MGGAC predicts that the (110) surface of La-Sc-Al compound LaScAl2 (space group P4/mmm, #123) (12.5 Å film) has a work function of 3.33 eV.
OFR2 predicts that the (110) surface of V2Ru2Ga (space group Cmcm) (11.9 Å film) has a work function of 3.75 eV.
SOGGA predicts that the (100) surface of Nb-W-Pt compound Nb6WPt (space group I4/mmm, #139) (9.2 Å film) has a work function of 4.39 eV.
HSE06 gives the (100) surface of CaMnFeSi2 (calcium manganese iron silicide) (space group I-4m2, #119) (7.7 Å film) a work function of 3.84 eV.
optB88-vdW gives a two-dimensional crystal of GeSSe (space group Pmm2, #25) (3 layers) (remark: doubtful) a work function of 4.52 eV.
optB88-vdW predicts that the (11-20) surface of Ta2WMoC4 (tantalum tungsten molybdenum carbide) (space group P3m1, #156) (7.4 Å film) has a work function of 4.53 eV.
LDA gives a thin film exposing the (11-20) face of CoPt2Ni2Si4 (cobalt platinum nickel silicide) (about 8 Å thick, with Ir for the outermost Co) a work function of 5.05 eV.
PBEsol gives the (101) surface of Ti4SiBi2 (space group I4/mcm, #140) (11.1 Å film) a work function of 3.83 eV.
r2SCAN+SOC predicts that the (100) surface of MgLaRhSi2 (space group I-4m2) (8.2 Å film) has a work function of 3.46 eV.
LDA gives the (100) surface of LuCo2Ge2 (lutetium cobalt germanide) (space group I4/mmm, #139) (3.9 Å film) a work function of 4.64 eV.
r²SCAN predicts that the (110) surface of Mg2LaPd (space group Cmcm) (11.9 Å film) has a work function of 3.58 eV.
WC predicts that the (0001) surface of In-Sn compound InSn3 (space group P6_3/mmc, #194) (5.5 Å film) has a work function of 4.25 eV.
vdW-DF2 predicts that a (100) film of CaAuZn3 (about 8 Å thick) has a work function of 3.89 eV.
r²SCAN predicts that the (10-11) surface of Mg-Sc-Ag compound Mg2Sc2Ag3 (space group R-3m, #166) (8.1 Å film) has a work function of 3.51 eV.
HSE06 gives the (10-11) surface of Ir-Cu-Al compound Ir2CuAl4 (space group R-3m, #166) (10.8 Å film) a work function of 4.11 eV.
HSE12s predicts that the (10-10) surface of LaYO2 (lanthanum yttrium oxide) (space group R-3m, #166) (11.0 Å film) (remark: doubtful) has a work function of 2.55 eV.
r²SCAN gives the (11-20) surface of Ba-Pd-Ga-Al compound Ba2Pd6GaAl (space group R-3, #148) (10.0 Å film) a work function of 3.61 eV.
HSE06 predicts that the (100) surface of Au-Ag-In compound AuAg2In (space group I-4m2, #119) (8.3 Å film) (remark: doubtful) has a work function of 4.21 eV.
r2SCAN+D3(BJ) gives the (110) surface of L21 ScAu2Al (4.6 Å film) a work function of 4.09 eV.
r²SCAN predicts that the (110) surface of Ag-Cu compound Ag9Cu (space group P4/m, #83) (9.0 Å film) (remark: doubtful: the cell, or its vacuum, may be too small for this result) has a work function of 4.19 eV.
HSE06 predicts that the (100) surface of Au-In compound Au8In (space group C2/m, #12) (8.6 Å film) has a work function of 4.94 eV.
PBEsol predicts that the (001) surface of Ba-Pd-Sn compound BaPdSn (space group P2_13, #198) (14.2 Å film) has a work function of 3.35 eV.
vdW-DF3-opt1 predicts that the (10-11) surface of LaAl2C2 (lanthanum aluminum carbide) (space group P-3m1, #164) (8.2 Å film) (remark: doubtful) has a work function of 2.71 eV.
PBEsol gives the (10-10) surface of Pd-Ag-Sn compound PdAgSn2 (space group P-3m1, #164) (10.8 Å film) a work function of 4.27 eV.
HSE06 gives the (10-10) surface of Sc-Zr-Ru compound ScZr3Ru4 (space group R-3m, #166) (3.9 Å film) a work function of 3.43 eV.
PBEsol predicts that the (11-20) surface of Ru-Co-Cu compound Ru2CoCu (space group P-6m2, #187) (5.2 Å film) has a work function of 4.42 eV.
r²SCAN gives the (110) surface of Y-Ag-Zn compound Y4AgZn (space group P4/mmm, #123) (12.5 Å film) a work function of 3.04 eV.
r²SCAN gives the (100) surface of NbCu2 (space group I4/mmm) (4.1 Å film) a work function of 4.27 eV.
r²SCAN predicts that the (10-10) surface of Mg-Rh-Al compound Mg2RhAl3 (space group P6_3/mmc, #194) (4.5 Å film) has a work function of 3.88 eV.
PBEsol gives a thin film exposing the (110) face of Ti-Nb compound TiNb (about 14 Å thick) a work function of 4.61 eV.
SCAN+rVV10 predicts that a two-dimensional crystal of FeTa2S6 (iron tantalum sulfide) (space group C2/m, #12) (1 layer) (remark: doubtful) has a work function of 5.57 eV.
r²SCAN gives the (110) surface of Ni-Ag-Al compound Ni4AgAl5 (space group P4/mmm, #123) (8.1 Å film) a work function of 4.72 eV.